MoCl5 adsorbed on a full inhibitor layer of benzenethiol (bound by PhSH + OH* → C6H5S* + H2O; 2.7 per nm²), less one molecule per cell, on amorphous Al2O3 with 7.2 OH per nm² (1.11 nm² cell, gas at 10 Pa) was studied in transition-state theory on optB88-vdW//r2SCAN+rVV10 (remark: not checked against measurements; one patch of a glass that a learned potential made; the slab has a lower form; with estimated vibrations), where its log10(equilibrium coverage) of the molecularly adsorbed species at 400 °C, as a fraction of sites and with reactions neglected equals -2.3.

Zr5Sn3B (space group P63/mcm) (r2SCAN structure) was studied in r2SCAN + Boltzmann transport with a constant relaxation time (remark: this method missed its lab check on Hall coefficients for a constant mean free path; the mean Hall coefficient's sign depends on the scattering that is assumed; so anisotropic that a polycrystal's value can lie far from the mean), where its ordinary Hall effect (OHE) coefficient in a weak a-axis magnetic field at 295 K (negative for electrons) equals 1.62 ×10⁻¹⁰ m³/C, its 295 K low-field ordinary Hall coefficient (B along c, electrons negative, holes positive) equals 0.335 ×10⁻¹⁰ m³/C and its direction-averaged initial slope dρ_H/dB of the ordinary Hall resistivity at 295 K (negative if electron-like) equals 1.19 ×10⁻¹⁰ m³/C.

Within HSE06 ΔSCF, a Si atom (bonded to 3 O at 1.60 to 1.62 Å and 1 Cl at 2.03 Å; bonded to the added Cl; 3.2 Å into the amorphous SiO2 from the interface) at a Si dangling bond (backed by three O) with added Cl (charge 0; 2.9 Å into the amorphous SiO2 from the interface) in a stack of SiO2/Si(001) (remark: atoms' shifts narrowly missed their lab check; one small model of the interface; the frozen core made Si's shifts 12% too large in test molecules) is found to have a Si 2p binding energy shift with respect to the same atom without the defect of 0.87 eV.

Within PBEsol on HSE06 geometries, a nitrogen substitutional on oxygen complexed with an oxygen monovacancy in m-zirconia (charge 0, spin 1/2, on the O site with 4 Zr at a mean 2.21 Å and the O site with 3 Zr at a mean 2.09 Å, about C1 symmetry, nucleus: Zr with 7 O at 2.06 to 2.28 Å, 3.39 Å from the atom with the most spin) is found to have a site spin magnetisation (Voronoi-cell integration) of 0.008 electrons.